First-principles data

According to rev-vdW-DF2, Ni(dmap)2 adsorbed on Ni/Si-terminated NiSi(111) (dmap: 1-dimethylamino-2-propoxide) (remark: some starts fell apart, so it may be short-lived) has a d(Ni–N) in the adsorbate of 2.21 angstrom and a r_max(C–N), adsorbate-internal bonds of 1.49 angstrom.